## ordered Sc0.5Ga0.5N (Fd-3m)
LAK results
remark: doubtful: it includes the strain energy of another functional's geometry
energy difference ΔE with respect to the R-3m ordered configuration: 3.178 meV atom⁻¹

## CHf2N (P4/mmm)
DFT (LDA) results
remark: doubtful: it includes the strain energy of another functional's geometry
energy difference ΔE with respect to the R-3m ordered configuration: -4.190 meV atom⁻¹

## AuPt (Fd-3m)
rSCAN results
remark: doubtful: it includes the strain energy of another functional's geometry
energy difference ΔE with respect to the R-3m ordered configuration: 1.897 meV atom⁻¹

## C2TaW (Fd-3m)
DFT-PBE results
energy difference ΔE with respect to the R-3m ordered configuration: 0.602 meV atom⁻¹

## ordered TlCl0.5Br0.5 (Fd-3m)
TPSS results
remark: doubtful: it includes the strain energy of another functional's geometry
energy difference ΔE with respect to the R-3m ordered configuration: 0.159 meV atom⁻¹

## L1₀-ordered AgAu
PET-OMat-S (machine-learned potential) results
energy difference ΔE with respect to the R-3m ordered configuration: -23.12 meV atom⁻¹

## MgZnO2 (Fd-3m)
DFT-PBEsol results
remark: doubtful: it includes the strain energy of another functional's geometry
energy difference ΔE with respect to the R-3m ordered configuration: 0.197 meV atom⁻¹